{"compound": "K24Ir8O33", "space_group": "Cmm2", "method": "r2SCAN meta-GGA", "theoretical band gap Eg [eV]": 0.43}
{"compound": "tetragonal Ta2Co2GaSb(100) surface", "space_group": "I-42d, no. 122", "system": "no spin", "method": "r²SCAN+rVV10", "surface energy σ [J/m^2]": 2.88}